Crystal & Case & Theory & Remark & Result \\
\hline
bare Ge(001)-(2×1) surface, biaxial strain −3.0% & neutral Te atom on Ge's site, surface supercell of 1.20 nm² & RPBE//r²SCAN+rVV10 & r2SCAN+rVV10 missed its lab check; may include the trapping of the dopant's carrier & ΔE_seg (L9 → L2), <0 favourable -1.86 eV; third-layer segregation energy under a dimer row, referenced to the ninth layer, negative if favourable -1.34 eV; E_seg(9→4), inter-row site, negative = favourable -0.75 eV; ΔE_seg (L9 → L6), <0 favourable -0.33 eV \\
H at an interstitial site in amorphous In-Ga oxide (In:Ga = 3:1 at. ratio) & structure 8, 180 atoms per cell, EF = EC, μ = ½E(H2) & HSE06 (relaxed in HSE06) & a learned potential made the glass; the activation energy is too high, to judge by measurements & formation energy of the most stable site plus percolation barrier for migration, charge +1 -0.11 eV \\
one CO molecule on unsupported graphene containing a single-hexagon pore of six vacant sites & - & rev-vdW-DF2 on r²SCAN+rVV10 geometries & r2SCAN+rVV10 missed its lab check on the few such cases measured; the molecule can also react with the sheet & E_ads (physisorption, negative = bound) -0.129 eV \\
non-crystalline Ga2O3 & O atom (bonded to 3 Ga; 2.91 Å from the defect) (the lower in coupling of 2 such) at interstitial H (charge -1; as H on metal; nearest metals Ga at 1.5 Å, Ga at 2.5 Å, Ga at 2.8 Å, Ga at 3.2 Å and Ga at 3.4 Å) & LAK on r²SCAN geometries & such values missed their lab check; a learned potential made the glass; usually not the lowest form at this charge & ¹⁷O C_Q 4.95 MHz \\